Computed values

| Crystal | Space group | System | Functional | off-center displacement of Co [Å] |
|---|---|---|---|---|
| indium gallium zinc oxide (ZnInGaO₄) | R3m, No. 160 | Co_In, ordered model, neutral | r²SCAN | 0.03 |
| B1 magnesia | - | Co_Mg, charge +1 | r²SCAN | 0.00 |